DFT results

Mn$_5$Cr$_3$Co$_4$Ge$_4$ [P-43m, cubic] | r2SCAN meta-GGA | net spin moment: 1.93 Bohr magnetons per atom
LaRh$_2$GaGe [I4mm, tetragonal], In substitutional on Ga (In$_{Ga}$), 1 in 5 | r2SCAN meta-GGA | substitution energy E$_{sub}$: 0.89 eV